Computed values

At the HSE06 level, CaMgSn2O6 (space group R3) (remark: doubtful: it includes the strain energy of another functional's geometry) shows a formation energy referenced to the R$\bar{3}$ phases of CaSnO$_3$ and MgSnO$_3$ of 16.23 meV atom⁻¹.